At the r²SCAN+rVV10 level, CuHgPCl [P2/m] shows a volumetric mass density of 6.61 g/cm³, an energy relative to competing phases of 52 meV atom⁻¹ and a cohesive energy of 2.82 eV atom⁻¹.